DFT results

Q: What does r2SCAN+rVV10 give for triclinic Hg8Cd7NbTe8Se8 in P1?
A: The formation energy is -0.35 eV/atom.

Task: estimate the r2SCAN+rVV10 result for triclinic ordered GeSe0.875S0.125 in P-1.
Answer: formation energy -0.22 eV/atom

Q: What does HSEsol give for tetragonal Ag4Zn7In4AsTe16 in I-4?
A: The formation energy is -0.37 eV/atom.

Q: What does r²SCAN give for trigonal Mg2TaIr3 in P-3m1?
A: The formation energy is -0.66 eV/atom.

Task: estimate the r²SCAN result for cubic TaGe in P213.
Answer: formation energy -0.32 eV/atom

Q: What does r²SCAN give for tetragonal Sc20Si4CS16 in P-4 (nonmagnetic calculation)?
A: The formation energy is -1.74 eV/atom.

Q: What does r2SCAN+rVV10 give for Pd6Al in R-3m?
A: The formation energy is -0.31 eV/atom.

Task: estimate the GGA-PBEsol result for C15 LaRu2 in Fd-3m.
Answer: formation energy -0.06 eV/atom

Task: estimate the r²SCAN result for triclinic Li3Mn(IO3)6 in P-1.
Answer: formation energy -0.80 eV/atom

Task: estimate the r2SCAN+rVV10 result for Mg5SeS4 in I4/mmm.
Answer: formation energy -1.65 eV/atom

Task: estimate the HSE06+D3 result for chalcopyrite BeGeAs2.
Answer: formation energy -0.22 eV/atom

Q: What does r²SCAN give for tetragonal AgZn2InTe4 in I-4?
A: The formation energy is -0.46 eV/atom.

Task: estimate the r2SCAN+rVV10 result for Er3O2F5 in Pnma.
Answer: formation energy -4.47 eV/atom

Q: What does PBE0 give for triclinic Zn6VO4(PO4)3 in P1?
A: The formation energy is -2.08 eV/atom.

Q: What does r²SCAN give for orthorhombic CdAlBiTe in Pmn21?
A: The formation energy is -0.29 eV/atom.

Task: estimate the r²SCAN result for triclinic AuAl7W12O48 in P1.
Answer: formation energy -2.44 eV/atom

Task: estimate the r2SCAN+U+rVV10 result for LiCrGeO4 in P4322.
Answer: formation energy -2.25 eV/atom

Task: estimate the r2SCAN+U result for cubic SrMo4O12 in Im-3m.
Answer: formation energy -2.11 eV/atom

Task: estimate the r²SCAN result for orthorhombic CuMg2InSe4 in Pmn21.
Answer: formation energy -0.99 eV/atom

Q: What does r2SCAN+rVV10 give for triclinic MnGa11Se30 in P1?
A: The formation energy is -0.47 eV/atom.

Q: What does GGA-PBEsol give for hexagonal LaCuSi in P63/mmc?
A: The formation energy is -0.62 eV/atom.

Q: What does r²SCAN give for trigonal Sr2MgH6 in P-3m1?
A: The formation energy is -0.54 eV/atom.

Task: estimate the r2SCAN+rVV10 result for Ag3GeS4 in I-42m.
Answer: formation energy -0.21 eV/atom

Q: What does HSE give for niningerite (magnesium sulphide)?
A: The formation energy is -1.59 eV/atom.
In experiments on MgS (Fm-3m), the formation enthalpy is -346 kJ/mol (298.15 K).